Computed values

At the harmonic transition-state theory on RPBE//rev-vdW-DF2 level, the reaction Rh(MeCp)(chd)* → Rh(chd)* + (MeCp)* on Rh(111) precovered with 10.2 H per nm² (1.57 nm² cell, chd: 1,3-cyclohexadiene) (remark: the path may rise further; any barrier to entering the layer is left out; only an estimate, as no saddle converged; may be too fast, as any rise to the separated fragments isn't counted) shows a log10 of the reaction probability per collision from the gas (300 °C, if the layer doesn't block it) of -18.6. At the PBEsol ΔSCF on r2SCAN+rVV10 geometries level, a C atom (in C2H4; bonded to 2 H and C, and to 2 W of the surface) of the adsorbed product of the step Et* → CH2=CH2* + H* (earlier: Et is adsorbed alone) on bare W(110) (coverage 0.88 per nm²) (remark: its lab check passed, but had no case like this; the product may have lower forms) shows a core-level C 1s binding energy (from the Fermi level, calibrated to one measured line) of 284.29 eV. According to rev-vdW-DF2 on r2SCAN+rVV10 geometries, the reaction Y-O + H2 → Y-H + H-O of one molecule with one Y-O bond in amorphous phase of Y₂O₃ (one scissile bond of 2.32 Å selected for a low-lying transition state, with 6 O around the target Y and 3 Y around the leaving O, whose other bonds are at 96° and 131° to it) (remark: not checked against measurements; a learned potential made the glass; other bonds change too; the search is unsure in glasses with a metal) has an energy of the molecule beside the bond before it reacts (relative to the free gas and the empty glass) of 0.22 eV. According to DD-r2SCAN, Be on C's site next to Mg on C's site in C (Fd-3m) (in its lowest form at each charge) has a relaxation volume (charge -1, Fermi level at the valence band top) of 10.7 Å³, a relaxation volume (charge -1, Fermi level at the conduction band bottom) of 9.8 Å³, a slope of the formation energy with tensile biaxial strain in the (001) plane (charge -1, Fermi level at the valence band top, minimum over orientations) of -609 meV/%, a slope of the formation energy with tensile biaxial strain in the (001) plane (charge -1, Fermi level at the valence band top, maximum over orientations) of -534 meV/%, a slope of the formation energy with tensile strain under uniaxial stress along [110] (charge -1, Fermi level at the valence band top, minimum over orientations) of -390 meV/% and a slope of the formation energy with tensile strain under uniaxial stress along [110] (charge -1, Fermi level at the valence band top, maximum over orientations) of -212 meV/%. At the r²SCAN level, the F-vacancy pair (F(O)–V(O)) in α-BeO (defect charge of -1) (remark: such values missed their lab check, which had only other elements; functionals differ on Be's initial-state shifts) shows an initial-state Be 1s binding-energy shift from the perfect crystal (one atom 4.2 Å from the defect's centre) of -0.81 eV. According to r2SCAN ΔSCF on HSE06 geometries, an O atom (bonded to 3 Si at 1.77 to 1.89 Å; 2.3 Å from the defect's centre; 1.9 Å into the amorphous SiO2 from the Si0.75Ge0.25/SiO2 interface at the channel's upper face) at a Si dangling bond (backed by one Ge, one O and one Si) with added S (charge +1; at the Si0.75Ge0.25/SiO2 interface at the channel's upper face) in a stack of HfO₂/SiO₂/Si₀.₇₅Ge₀.₂₅(001) (channel strained to Si) (remark: atoms' shifts narrowly missed their lab check; one small model of the interface; the alloy is an ordered stand-in; the defect has rebonded away from its first site) has a core-level O 1s binding-energy shift (relative to the same atom without the defect) of 1.66 eV. At the RPBE on r2SCAN geometries level, one impact of a neutral 50 eV Ar atom on α-cristobalite SiO2(101) with 4.9 single silanols per nm², after adding 2.5 HF per nm² (incident along the normal, on a line that passes 1.30 Å from O 1.1 Å below the top and 0.26 Å from Si 2.1 Å below the top, slab at 0 K, at the moment of the greatest force on the projectile) (remark: not checked against measurements; one trajectory, not a mean) shows a potential energy (relative to the slab at rest and the projectile far away) of 26.89 eV. At the PBEsol on r2SCAN geometries level, interstitial Rh in Ni3Si (Pm-3m) (remark: not checked against measurements; it pushes an atom of Ni off its site) shows a solution energy (against bulk Rh) of 3.76 eV. At the RPBE on r2SCAN geometries level, Sn diffusion by exchange with a vacancy in TiSi (No. 62) (Si-site substitution plus Si vacancy, b < c < a cell convention, element-rich limits at the elemental phases or spontaneous vacancy onset, ignoring other compounds) (remark: the same calculation in r2SCAN missed its lab check; diffusion in real samples may be far faster) shows an activation energy of diffusion with equilibrium vacancies (Ti-rich) of 3.83 eV and an activation energy of diffusion with equilibrium vacancies (Si-rich) of 5.31 eV. According to ωB97M-V/SMD//B3LYP-D4, the breaking of the Al-As bond in a cluster model of AlAs, AlCl₂(H₂O)-AsH₂, on reaction with H₃PO₄ in the aqueous phase (3 additional explicit waters, etchant concentration 1 mol/L, via initial coordination of the entering group to the metal) (remark: this method missed its lab check; includes the metal's uptake of water; the metal may hold too few waters) has a Gibbs energy of the reactant complex relative to the separated reactants (25 °C) of -1.1 kJ/mol, a Gibbs energy of the first transition state relative to the separated reactants (H transfer, 25 °C) of 12.5 kJ/mol, a Gibbs energy of the first intermediate relative to the separated reactants (with the bond whole and no new group other than water on the metal, 25 °C) of -68.3 kJ/mol, a Gibbs energy of the second transition state relative to the separated reactants (Al-O forms, 25 °C) of -17.1 kJ/mol, a Gibbs energy of the second intermediate relative to the separated reactants (with the bond whole and a new group other than water on the metal, 25 °C) of -90.7 kJ/mol and a Gibbs energy of the third transition state relative to the separated reactants (Al-As breaks, 25 °C) of -88.9 kJ/mol. According to r2SCAN+rVV10 on r2SCAN geometries, mode I cleavage on (110) in SrO (No. 225) (cleaved with a step, in-plane cell dimensions 5.16 × 7.30 Å) (remark: not checked against measurements) has a relaxed work of separation (both faces together, for the lowest structure found in r2SCAN) of 2.27 J/m². At the r2SCAN+rVV10 level, cubic rocksalt (B1) ZnO with 4.17% cobalt substitution on the cation sublattice (stress-free, Zn₄₆Co₂O₄₈ SQS supercell, one configuration) (remark: this method missed its lab check; a structure has almost no gap, so the k-mesh may be too coarse) shows an energy relative to the wurtzite phase of 144.9 meV per formula unit. At the DD-r2SCAN level, Ge on Al's site next to a vacancy of N in wurtzite AlN (P63mc) (net spin 0 μB at charge +2 and 1 μB at charge +1) (remark: such values missed their lab check) shows a relaxation energy (charge +2, from the geometry of charge +1) of 0.98 eV, a Huang Rhys factor (charge +2, from the geometry of charge +1) of 31, an effective phonon energy (charge +2, along the +2/+1 configuration coordinate) of 27 meV, a relaxation energy (charge +1, from the geometry of charge +2) of 1.11 eV, a Huang Rhys factor (charge +1, from the geometry of charge +2) of 29 and an effective phonon energy (charge +1, along the +2/+1 configuration coordinate) of 34 meV. At the HSE06 level, vanadium (V, which isn't a vacancy) on B's site in BN (F-43m) (charge -1, spin 3/2, about C3v symmetry) shows a net spin on all the B atoms of 0.42 electrons, a net spin on all the N atoms of 0.34 electrons and a net spin on all the V atoms of 2.25 electrons. At the TASK on r2SCAN+rVV10 geometries level, a short-circuited capacitor of tetragonal P4mm PbTiO₃(001) with O-terminated IrO₂(110) electrodes (11 cation planes thick, ending in TiO2, rutile IrO2 strained to fit the film, abrupt single-domain model) (remark: the same calculation in HSE06 missed its lab check; an electrode reconstructed; a band edge is near the Fermi level in r2SCAN+rVV10, so carriers may spill into the film) shows an electron barrier (interface that the polarization points away from) of 2.14 eV, an electron barrier (interface that the polarization points toward) of 1.57 eV, a hole barrier (interface that the polarization points away from) of 0.37 eV and a hole barrier (interface that the polarization points toward) of 0.94 eV. At the collision-limit rate theory on CCSD(T)//ωB97X-D3(BJ) level, the gas-phase ligand exchange CuI + TiCl4 → CuCl + TiCl3I (remark: not checked against measurements; no saddle was found, and the real rate may be far lower; one step's saddle wasn't found in DFT) shows a log10 of an upper bound on the rate constant in cm³ molecule⁻¹ s⁻¹ (100 °C, high-pressure limit) of -15.6, a log10 of an upper bound on the rate constant in cm³ molecule⁻¹ s⁻¹ (200 °C, high-pressure limit) of -14.2, a log10 of an upper bound on the rate constant in cm³ molecule⁻¹ s⁻¹ (300 °C, high-pressure limit) of -13.3 and a log10 of an upper bound on the rate constant in cm³ molecule⁻¹ s⁻¹ (400 °C, high-pressure limit) of -12.6.